Simulation summary

Formula; Case; Method; Remark; Mean length of the stretching bonds [Å]; Cartesian force constant between the bond's two atoms (along the bond) [eV/Å²]
OH-terminated α-cristobalite SiO2(101) with 4.9 single Si-OH groups per nm²; band of the O-H stretch of OH bonded to Si (one mode per cell) at the reacting site after the step O-HfCl3* + H2O2 → O-HfCl2(OOH)* + HCl (earlier: HfCl4 binds at O-H and loses Cl as HCl), 1.6 nm² per periodic cell; r2SCAN+rVV10; the product may have lower forms; 0.962; 49.8